DFT results

## Pd15La16GeSb32 [I-42m]
r²SCAN results
density ρ: 7.77 g/cm3
signed distance to the hull of all other phases (positive above): 23 meV per atom
cohesive energy per atom: 4.24 eV atom⁻¹
density of states at the Fermi level: 0.55 per eV per atom

## Sb3Te2Se2 [C2/m], (20-1)-oriented surface
r2SCAN+rVV10 results
surface energy per unit area: 0.22 J/m²

## ZnMg2Te3 [Cc], interstitial carbon (C_i)
r2SCAN+rVV10 results
E_bind (single C interstitial): -5.07 eV
relaxation volume of one C interstitial: 7.5 Å³
net cell magnetic moment change ΔM for one added C atom: 0.00 μB

## LiBaP [P63/mmc]
r2SCAN+rVV10 results
V/N: 25.4 Å3/atom

## Mo3Te4 [R-3], (10-11) surface, sites: 1
RPA, on RPBE's structures results
remark: relaxed again to a volume 8% larger than its try's
E_ads(H) from the RPA: 0.12 eV

## SnNi3 [P63/mmc]
r²SCAN results
density ρ: 9.76 g/cm3
signed distance to the hull of all other phases (positive above): 10 meV per atom
cohesive energy per atom: 4.40 eV atom⁻¹
density of states at the Fermi level: 0.51 per eV per atom

## CuSbS3 [R-3]
r²SCAN results
ε∞ (r2SCAN): 11.82

## stannite SnCdCu2Se4 [I-42m]
r2SCAN+rVV10 results
elastic shear modulus: 21 GPa
Young's modulus (Y): 57 GPa

## Ag3InGa2Se6 [I-4], interstitial Cl
the study of a defect in DD-RSH-CAM (with r2SCAN+rVV10's lattice and size correction) results
donor level below the CBM (DD-RSH-CAM): 0.72 eV
defect acceptor level above the VBM (DD-RSH-CAM): 1.05 eV
deepest defect level from the nearest band edge (DD-RSH-CAM): 0.72 eV

## Mn7Si3O14 [P21]
r2SCAN+U results
elastic shear modulus: 51 GPa
Young's modulus (Y): 134 GPa

## Cu5Sm4P7 [I-42m], (102)-oriented surface
r2SCAN+rVV10 results
workfunction: 4.03 eV

## Bi7CoAl8(BO3)16 [C2]
r²SCAN results
density ρ: 4.12 g/cm3
signed distance to the hull of all other phases (positive above): 56 meV per atom
cohesive energy per atom: 5.99 eV atom⁻¹

## Nb3ScO9 [C2/c]
PBE0 results
magnetic moment: 0.00 μ_B/atom

## ZnNi3La3 [Cmcm]
GGA-PBEsol results
elastic shear modulus: 12 GPa
Young's modulus (Y): 34 GPa

## B6P [R-3m]
HSE results
formation enthalpy: -0.33 eV atom⁻¹
experimental value: formation enthalpy -129.7 kJ/mol (298 K, from white phosphorus; uncertainty up to 25 kcal/mol; assumed Debye temperature used, vapour equilibrium)

## C1b NiMnSb, (110)-oriented surface
r²SCAN results
E_ads(S) from r2SCAN: -1.74 eV